Calculated properties

formula	space group	theory	average atomic basin volume of tin from Bader analysis [Å3]	average atomic basin volume of phosphorus from Bader analysis [Å3]
SnP2	Pa-3, No. 205	r2SCAN	18.1	22.5